Computed values

formula; system; theory; remark; C_Q(¹⁷O) [MHz]
glassy InGaZnO₄; O atom (bonded to 1 In, 1 Ga and 1 Zn at 1.86 to 2.09 Å), defect-free, melt-quenched sample 1; r2SCAN with semicore states; "such values missed their lab check; a learned potential made the glass"; 4.50